First-principles data

Ge4Si5C5 (Cm), -2.4% uniaxial strain along [100]; DFT (r2SCAN); longest Si–neighbour distance in the first coordination sphere: 2.321 Å; mean transverse strain ε_trans: 0.574 %
SnPbS2 (Pmn21); DFT (LDA); calculated band gap: 0.89 eV; vs experiment: SnPbS2 (Pnma): optical gap 1.05 eV
Zr3Ta3Sb4 (Amm2); DFT (PBEsol) (remark: doubtful); electronic DOS in a window of about ±0.2 eV centered on the Fermi energy: 0.774 states/eV per atom
Mg3CdO4 (Pm-3m); GW (G0W0@PBE); calculated band gap: 2.68 eV